DFT results

Task: estimate the HSE06 result for Cr_Mo in 2H-molybdenum diselenide (atoms exchanged with reservoirs of the pure elements) (remark: a hybrid suits this metal reservoir poorly; not checked against measurements).
Answer: formation energy with the Fermi level at midgap 1.39 eV, equilibrium charge state for a mid-gap Fermi level 0.00 e, E_f(q = 0, EF = E_VBM) 1.39 eV and E_f(q = -1, EF = E_VBM) 2.27 eV

Task: estimate the LAK + Boltzmann transport with a constant mean free path result for Lu3Cu4Si4 (Immm) (r2SCAN structure, axes a < b < c) (remark: the same calculation in r2SCAN missed its lab check; a component's sign depends on the scattering that is assumed; so anisotropic that a polycrystal's value can lie far from the mean).
Answer: ordinary RH at 295 K (H ∥ a, low-field limit, negative if electron-like) 5.60 ×10⁻¹⁰ m³/C, normal Hall coefficient at 295 K (low field along b, negative for n-type conduction) 3.35 ×10⁻¹⁰ m³/C, low-field ordinary Hall coefficient RH at 295 K for B ∥ c 11.7 ×10⁻¹⁰ m³/C and low-field ordinary Hall constant at 295 K, averaged over field directions (positive if hole-like) 6.87 ×10⁻¹⁰ m³/C

Task: estimate the HSE06-D3(BJ)//r2SCAN+rVV10 with a ωB97M-V cluster correction result for the etch step F2(g) → F (on a further H) + F (on a further Si), with the surface's Si-H parted, which frees HF (the first reaction of F2 near the Si-Si back bond of (*Si)SiF3; once the site has reacted with 2 HF) on Si(111), with one H on each top Si atom (1.15 nm² cell) (remark: not checked against measurements).
Answer: energy of reaction, separated reactants to product -6.96 eV

Task: estimate the a mean-field microkinetic model on r2SCAN+rVV10//rev-vdW-DF2 (worse than guessing on published processes) result for thermal ALD of Ir on Ir(211) from IrCp(CO)2, then H2O (doses: 10 Pa for 2 s then 100 Pa for 10 s, with 5 s purges) (remark: this model missed its lab check; every site acts as a step edge in the model; the precursor already loosens a ligand as it lands; the model has no sink for the precursor's carbon, so any that stays limits growth; self-limited growth).
Answer: net Ir atom uptake per ALD cycle at 300 °C 10 atoms/nm² and net Ir atom uptake per ALD cycle at 400 °C 5.6 atoms/nm²